We ran r2SCAN with semicore states on an O atom (bonded to 3 In at 2.05 to 2.17 Å) in amorphous InGaZnO₄ cooled from the melt at 3 K/ps (non-defective cell, melt-quench realization 1) (remark: such values missed their lab check; a learned potential made the glass) and found that its quadrupole coupling C_Q of ¹⁷O is 4.78 MHz.

When an O atom (bonded to 1 In, 1 Ga and 1 Zn; to 2 In, 1 Ga and 1 Zn without the defect; 2.81 Å from the defect) at an O vacancy (charge 0; the missing O was bonded to 1 In, 2 Ga and 1 Zn; nearest metals In at 1.7 Å, Ga at 2.0 Å, Zn at 2.1 Å, Ga at 2.2 Å and In at 3.7 Å) in amorphous In-Ga-Zn oxide (In:Ga:Zn = 3:1:2) is calculated with r2SCAN (remark: such values missed their lab check; a learned potential made the glass; it may ionize in a larger cell), the quadrupole coupling C_Q of ¹⁷O is 3.96 MHz and the field-gradient asymmetry η is 0.75.